First-principles data

monoclinic gallium oxide, oxygen monovacancy paired with substitutional tin on the gallium site / HSE06 / spin magnetic moment in the +1 charge state 0 μB